{"compound": "AgAuTe", "space_group": "Fddd", "method": "GGA-PBEsol", "density of states N(E) averaged over approximately E_F ± 0.4 eV [states/eV per atom]": 0.101}
{"compound": "Al2AsN", "space_group": "Cm", "system": "biaxial ε_∥ = +1%, (010) plane", "method": "r²SCAN", "unit cell dimension a [Å]": 13.02, "lattice parameter b [Å]": 3.537, "lattice parameter c [Å]": 6.179, "calculated density [g/cm3]": 3.746, "average nearest-neighbor distance [Å]": 2.060, "shortest N–neighbor distance in the first coordination shell [Å]": 1.893}